formula; symmetry; theory; remark; energy of mixing from TlS and InS in the I4/mcm structure [meV/atom]
In3TlS4; I-42m, #121; r2SCAN meta-GGA; doubtful: the cell and its end members may not have kept one structure; 118.0